- H-covered Si(111), reaction Cl(g) + H* → HCl(g) (abstraction by a radical) at a surface Si atom, 1.15 nm² cell: r²SCAN+rVV10 (remark: a state is metallic, and so sensitive to the k-mesh; other bonds change too) ΔZPE‡ relative to the separated reactants -0.06 eV
- amorphous Si3N4 surface terminated with 4.3 NH2 and 4.3 NH per nm², etch step (*N)2(*NH)Si(NH2) + HF(g) + HF(g) → (*N)2SiF(NH2)···*NH2 + HF(g) (HF adding across the Si-N back bond (to *NH), with a second HF as the proton's relay), reacting Si with initial Si–N 1.71, 1.71, 1.81, 1.85 Å, 1.16 nm² supercell: r²SCAN+rVV10 (remark: one patch of a glass that a learned potential made; one site of one small amorphous model; other bonds change too; the saddle covers only a later part of the step; the surface is metastable, as it has a lower form) ZPE correction to E_TS (referenced to the separated reactants) 0.22 eV
- amorphous La2O3, reaction La-O + H2O → La-OH + H-O of one molecule with one La-O bond, at one 2.34 Å bond picked as typical, with the attacked La bonded to 7 O, and the leaving O to 4 La at angles of 96°, 102° and 102° to the bond: r²SCAN+rVV10 (remark: a learned potential made the glass; other bonds change too; rough, as the saddle's unstable mode wasn't resolved; the attacked bond doesn't fully break) ZPE correction to the TS energy (relative to the gas-phase molecule and the empty glass) 0.06 eV
- glassy CaMgSi2O6, reaction Mg-O + NH3 → Mg-NH2 + H-O of one molecule with one Mg-O bond, at one 2.01 Å bond picked for a low transition state, with the attacked Mg bonded to 4 O, and the leaving O to 1 Si, 2 Mg and 1 Ca at angles of 87°, 113° and 126° to the bond: r²SCAN+rVV10 (remark: a learned potential made the glass; other bonds change too; rough, as the saddle's unstable mode wasn't resolved) ZPE correction to the TS energy (relative to the gas-phase molecule and the empty glass) 0.06 eV